Simulation summary

| formula | space group | method | volume [A^3/atom] |
|---|---|---|---|
| Cu₂HgGeTe₂SSe | Cm, #8 | DFT-r2SCAN | 25 |